First-principles data

Compound & System & Method & Remark & Result \\
\hline
wurtzite-structure GaN with an overall cation-site Sc fraction of 41.7% and the dopants filling adjacent cation layers along c in turn & σ = 0, Ga$_{28}$Sc$_{20}$N$_{48}$ supercell, monodomain & r²SCAN+rVV10 & - & piezoelectric tensor component e33 at fixed internal coordinates -0.93 C/m2; piezoelectric tensor component e33, internal-displacement contribution 2.03 C/m2; C33 (clamped-ion) 348 GPa \\
polar orthorhombic (Pca21) HfO$_{2}$ with Al on 6.25% of the cation sites and compensating vacancies on 1.56% of the O sites & unstressed, one Hf$_{30}$Al$_{2}$O$_{63}$ special quasi-random structure, single-domain, long axis labelled 1, positive 3 along the polarization relative to the fluorite parent phase & r²SCAN+rVV10 & - & piezoelectric tensor component e33 at fixed internal coordinates 0.55 C/m2; piezoelectric tensor component e33, internal-displacement contribution -2.02 C/m2; C33 (clamped-ion) 461 GPa \\
wurtzite Al0.83Sc0.17N with Gd on 16.7% of the cation sites & stress-free, one quasi-random Al32Sc8Gd8N48 cell, single domain & r²SCAN+rVV10 & - & piezoelectric tensor component e33 at fixed internal coordinates -0.54 C/m2; piezoelectric tensor component e33, internal-displacement contribution 2.61 C/m2; C33 (clamped-ion) 362 GPa \\
orthorhombic Pca2₁ HfO$_{2}$ & biaxially strained (+3%) (001) film, monodomain state, direction 1 the long axis and direction 3 the polar axis, with P measured from fluorite & r²SCAN+rVV10 & - & piezoelectric tensor component e33 at fixed internal coordinates 0.55 C/m2; piezoelectric tensor component e33, internal-displacement contribution -3.01 C/m2; C33 (clamped-ion) 425 GPa \\
polar orthorhombic (Pca21) ZrO$_{2}$ with La on 12.5% of the cation sites and compensating vacancies on 3.12% of the O sites & unstressed, one Zr$_{28}$La$_{4}$O$_{62}$ special quasi-random structure, single-domain, long axis labelled 1, positive 3 along the polarization relative to the fluorite parent phase & r²SCAN+rVV10 & the polar phase is strongly distorted; functionals disagree widely & piezoelectric tensor component e33 at fixed internal coordinates 0.42 C/m2; piezoelectric tensor component e33, internal-displacement contribution -0.92 C/m2 \\
polar orthorhombic (Pca21) Hf0.5Zr0.5O2 with La on 6.25% of the cation sites and compensating vacancies on 1.56% of the O sites & (111) film at -1% biaxial strain, one quasi-random Hf15Zr15La2O63 cell, single domain, axis 1 the long one and 3 along the polarization as counted from fluorite & r²SCAN+rVV10 & - & piezoelectric tensor component e33 at fixed internal coordinates 0.61 C/m2; piezoelectric tensor component e33, internal-displacement contribution -2.28 C/m2; C33 (clamped-ion) 432 GPa \\
wurtzite AlN with Y on 16.7% of the cation sites & (0001) film at -3% biaxial strain, one quasi-random Al40Y8N48 cell, single domain & r²SCAN+rVV10 & - & piezoelectric tensor component e33 at fixed internal coordinates -0.66 C/m2; piezoelectric tensor component e33, internal-displacement contribution 1.81 C/m2; C33 (clamped-ion) 455 GPa \\
wurtzite GaN with Mg on 16.7% of the cation sites and Ti on 16.7% of the cation sites & (0001) film at 0% biaxial strain, one quasi-random Ga32Mg8Ti8N48 cell, single domain & r²SCAN+rVV10 & - & piezoelectric tensor component e33 at fixed internal coordinates -0.89 C/m2; piezoelectric tensor component e33, internal-displacement contribution 2.04 C/m2; C33 (clamped-ion) 398 GPa \\
wurtzite AlN containing 41.7 at.% erbium relative to total cations & stress-free, Al$_{28}$Er$_{20}$N$_{48}$ SQS supercell, one configuration, monodomain & r²SCAN+rVV10 & - & piezoelectric tensor component e33 at fixed internal coordinates -0.51 C/m2; piezoelectric tensor component e33, internal-displacement contribution 2.74 C/m2; C33 (clamped-ion) 339 GPa \\
polar orthorhombic (Pca21) ZrO$_{2}$ with Zn on 6.25% of the cation sites and compensating vacancies on 3.12% of the O sites & unstressed, one Zr$_{30}$Zn$_{2}$O$_{62}$ special quasi-random structure, single-domain, long axis labelled 1, positive 3 along the polarization relative to the fluorite parent phase & r²SCAN+rVV10 & - & piezoelectric tensor component e33 at fixed internal coordinates 0.55 C/m2; piezoelectric tensor component e33, internal-displacement contribution -1.57 C/m2; C33 (clamped-ion) 422 GPa \\
polar orthorhombic (Pca21) HfO$_{2}$ with Y on 6.25% of the cation sites and compensating vacancies on 1.56% of the O sites & Hf$_{30}$Y$_{2}$O$_{63}$ SQS (one configuration), (111) film, in-plane strain +3% biaxial, single domain, long axis labelled 1, polarization axis labelled 3 with its sense taken from the fluorite parent & r²SCAN+rVV10 & functionals disagree widely & piezoelectric tensor component e33 at fixed internal coordinates 0.52 C/m2; piezoelectric tensor component e33, internal-displacement contribution -2.58 C/m2 \\